Simulation summary

HISS predicts that the (110) surface plane of Ca4Mg intermetallic [I4/m, no. 87] (20.3 Å thin film) has a calculated band gap of 0.00 eV.
r²SCAN+rVV10 gives CoPd2Pt2Ni4 [Imm2] a calculated band gap of 0.00 eV.